When a Ga vacancy with added 2 H near the interface of Al2O3 on As-terminated In0.5Ga0.5As(001) (5.4 Å into the In0.5Ga0.5As from interface 1, the upper As-terminated (001) face of In0.5Ga0.5As against Al2O3) is calculated with HISS (remark: one site in one model; the same calculation in HSE06 missed its lab check), the thermodynamic charge-state transition energy (+1/-1) from the valence band top of In0.5Ga0.5As is 0.14 eV.